Calculations on Sr₆Li₂SbAsO₁₂ (R-3) with hybrid DFT (HSE06) (remark: doubtful: it includes the strain energy of another functional's geometry) yield an energy of mixing from LiSr3SbO6 and LiSr3AsO6 in the R-3c structure of 1.732 meV/atom.